DFT results

With r²SCAN+rVV10, we obtain for an individual Mg adatom on the (2×1) reconstruction of Si(100) with all dimer atoms singly Cl-terminated (remark: the adatom is metastable, as it's lower once it enters or rearranges the surface; may depend on the cell and k-mesh) a nearest Cl neighbor distance at the minimum-energy binding site of 2.61 Å, a height above the topmost atom of the clean surface at the most stable adsorption site of -0.79 Å, an atoms-in-molecules (AIM) charge at the lowest-energy site of 1.57 e and an abs(ms) of the adatom from Hirshfeld partitioning, lowest-energy adsorption site of 0.21 Bohr magnetons.